{"compound": "Ba4MgCdSn2", "space_group": "R-3m", "method": "GGA-PBE", "heat of formation [eV/atom]": -0.5}
{"compound": "Ho2NiIn3", "space_group": "P6_3/mmc", "method": "GGA-PBE", "heat of formation [eV/atom]": -0.3}
{"compound": "CoNi3Si8", "space_group": "P4/mmm", "method": "r²SCAN", "remark": "doubtful: it includes the strain energy of another functional's geometry", "heat of formation [eV/atom]": -0.4}
{"compound": "ZrSi3C2Ge2", "space_group": "P3m1", "method": "MACE-MPA-0 (machine-learned potential)", "remark": "doubtful: it includes the strain energy of another functional's geometry", "heat of formation [eV/atom]": 0.1}
{"compound": "Ta2Se5", "space_group": "C2/m", "method": "SevenNet-0 (machine-learned potential)", "remark": "doubtful: it relaxed to a cell whose proportions differ from the given one's by over 8%", "heat of formation [eV/atom]": -0.5}
{"compound": "Sc2LuAlO6", "space_group": "P-6m2", "method": "GGA-PBEsol", "heat of formation [eV/atom]": -3.3}
{"compound": "InTe (indium monotelluride)", "space_group": "R3m", "method": "PBE+D3", "heat of formation [eV/atom]": -0.4, "observed": "InTe (I4/mcm): formation enthalpy = -17.2 kcal/mol (298 K)"}
{"compound": "SrAl2HfO6", "space_group": "P4/mmm", "method": "MACE-MPA-0 (machine-learned potential)", "heat of formation [eV/atom]": -3.1}
{"compound": "Ga3PSb2", "space_group": "P3m1", "method": "GGA-PBEsol", "heat of formation [eV/atom]": -0.1}
{"compound": "LaScO3 (lanthanum scandate)", "space_group": "Pmm2", "method": "GGA-PBE", "heat of formation [eV/atom]": -3.2}
{"compound": "HfZrO4 (HZO)", "space_group": "P-4m2", "method": "BLYP", "heat of formation [eV/atom]": -3.6}
{"compound": "HfN (hafnium nitride)", "space_group": "P6_3/mmc", "method": "revPBE", "remark": "doubtful: it includes the strain energy of another functional's geometry", "heat of formation [eV/atom]": -1.7, "observed": "HfN (cubic, Fm-3m): formation enthalpy = -88.24 kcal/mol"}
{"compound": "BaSrTi2O6 (BST50)", "space_group": "P4/mmm", "method": "GGA-PBE", "remark": "doubtful", "heat of formation [eV/atom]": -3.1}
{"compound": "NbSeTe", "space_group": "P3m1", "method": "PET-OMAD-S (machine-learned potential)", "remark": "doubtful: it includes the strain energy of another functional's geometry", "heat of formation [eV/atom]": -0.7}
{"compound": "Sc2Al2Sn", "space_group": "P4/mbm", "method": "PET-OMat-S (machine-learned potential)", "heat of formation [eV/atom]": -0.4}
{"compound": "W3MoS8", "space_group": "P-6m2", "method": "GGA-PBEsol", "remark": "doubtful: it includes the strain energy of another functional's geometry", "heat of formation [eV/atom]": -1.0}
{"compound": "AuCuO4", "space_group": "Amm2", "method": "LDA", "remark": "doubtful: it includes the strain energy of another functional's geometry", "heat of formation [eV/atom]": -0.1}
{"compound": "WMo3Se4Te4", "space_group": "P3m1", "method": "PBE+D3(BJ)", "heat of formation [eV/atom]": -0.4}
{"compound": "Mo4S5Se3", "space_group": "Pm", "system": "Pm ordered phase, 50% dissimilar pairs", "method": "SevenNet-l3i5+D3(BJ) (machine-learned potential)", "heat of formation [eV/atom]": -0.9}
{"compound": "LaSbAl2O6", "space_group": "R3", "method": "GGA-PBE", "heat of formation [eV/atom]": -2.7}
{"compound": "YScGaN3", "space_group": "P3m1", "method": "r²SCAN", "heat of formation [eV/atom]": -1.4}
{"compound": "Ba2Ti2O5S", "space_group": "Pmm2", "method": "WC", "remark": "doubtful: it includes the strain energy of another functional's geometry", "heat of formation [eV/atom]": -2.8}
{"compound": "K2SnGeCl6", "space_group": "Pm", "method": "MS2", "remark": "doubtful: it includes the strain energy of another functional's geometry", "heat of formation [eV/atom]": -1.4}
{"compound": "HfWSiGeO8", "space_group": "Imm2", "method": "r²SCAN", "remark": "doubtful: it includes the strain energy of another functional's geometry", "heat of formation [eV/atom]": -2.5}
{"compound": "MnCoB2", "space_group": "Pmn2_1", "method": "GGA-PBE", "heat of formation [eV/atom]": -0.4}
{"compound": "Mo2SSeTe2", "space_group": "Cm", "method": "rVV10", "heat of formation [eV/atom]": -0.5}
{"compound": "Ba3ZrTi2O9", "space_group": "P4mm", "method": "GGA-PBEsol", "heat of formation [eV/atom]": -3.3}
{"compound": "cubic perovskite potassium tin iodide", "space_group": "Pm-3m", "method": "GGA-PBEsol", "heat of formation [eV/atom]": -1.0}
{"compound": "Sn2CdSe3", "space_group": "P-3m1", "method": "GGA-PBE", "heat of formation [eV/atom]": -0.4}
{"compound": "Zr2CN", "space_group": "P-3m1", "method": "RPBE", "remark": "doubtful: it includes the strain energy of another functional's geometry", "heat of formation [eV/atom]": -1.3}
{"compound": "WMoO6", "space_group": "Cmm2", "method": "revPBE", "remark": "doubtful: it includes the strain energy of another functional's geometry", "heat of formation [eV/atom]": -1.9}
{"compound": "ZnSiO3 (zinc metasilicate)", "space_group": "Imm2", "system": "initial space group Cm", "method": "GGA-PBEsol", "heat of formation [eV/atom]": -2.1, "observed": "ZnSiO3 (phase not stated): formation enthalpy = -294.6 kcal/mol (298 K)"}